First-principles data

When MoNb5 (Cmmm) is calculated with LDA (VWN), the electronic DOS in a window of about ±0.2 eV centered on the Fermi energy is 1.275 states/eV per atom.
When S2ScZn (R-3m) is calculated with DFT (PBEsol), the electronic DOS in a window of about ±0.2 eV centered on the Fermi energy is 0.553 states/eV per atom, the ⟨vF⟩ is 3.154 10⁵ m/s, the G_Hill is 47.36 GPa, the modulus of elasticity (Hill average) is 119.5 GPa, the elastic stiffness c11 is 153.2 GPa and the elastic stiffness c12 is 51.86 GPa.
We ran MS-PBEl on Cl5ORb2W (I4mm) ([001] axis strained by +1.5%, remaining dimensions unchanged) and found that its electronic DOS in a window of about ±0.2 eV centered on the Fermi energy is 0.459 states/eV per atom.
We ran DFT-LDA on AuGeY (P63mc) and found that its electronic DOS in a window of about ±0.2 eV centered on the Fermi energy is 0.244 states/eV per atom.
We ran DFT-LDA on CCuIrY2 (P4/mmm) (cell parameters taken from Y2IrAuC) and found that its electronic DOS in a window of about ±0.2 eV centered on the Fermi energy is 0.317 states/eV per atom.
When BaGa2Sn3 (P6/mmm) is calculated with TM (remark: doubtful), the electronic DOS in a window of about ±0.2 eV centered on the Fermi energy is 0.472 states/eV per atom.
When trigonal BaSi2 (P-3m1) ((11-20) in-plane biaxial strain of -2.25%, no out-of-plane cell relaxation) is calculated with DFT (PBEsol), the electronic DOS in a window of about ±0.2 eV centered on the Fermi energy is 0.385 states/eV per atom, the ⟨vF⟩ is 5.823 10⁵ m/s, the polarization-averaged intraband plasma energy is 4.300 eV, the elastic strain energy is 10.93 meV per atom and the half-trace of the in-plane stress tensor (compression negative) is -3.358 GPa.
We ran DFT-LDA on YbNi4Zn (F-43m) (on the lattice of YbNi4Au) (remark: doubtful) and found that its electronic DOS in a window of about ±0.2 eV centered on the Fermi energy is 1.132 states/eV per atom.
When TiVAlN (P-6m2) is calculated with DFT-LDA, the electronic DOS in a window of about ±0.2 eV centered on the Fermi energy is 0.629 states/eV per atom.
We ran r2SCAN+D3(BJ) on MoS3TaTe (P3m1) (biaxially strained by +1% in the (0001) plane) (remark: doubtful: two programs disagree under rVV10) and found that its electronic DOS in a window of about ±0.2 eV centered on the Fermi energy is 0.238 states/eV per atom.
When CsC2 (I4/mmm) is calculated with r2SCAN+SOC, the electronic DOS in a window of about ±0.2 eV centered on the Fermi energy is 0.802 states/eV per atom and the ⟨vF⟩ is 2.889 10⁵ m/s.
We ran r2SCAN meta-GGA on Ba2N (P4/nmm) (cell parameters taken from Ba2O) and found that its electronic DOS in a window of about ±0.2 eV centered on the Fermi energy is 0.575 states/eV per atom.